- ordered Cs2Te1.5S1.5 (space group P1), (001) facet: r2SCAN+rVV10 surface energy 0.25 J/m²
- N3Ta2Zn3 (space group R-3m), (0001) facet: DFT (r2SCAN) surface energy 1.10 J/m²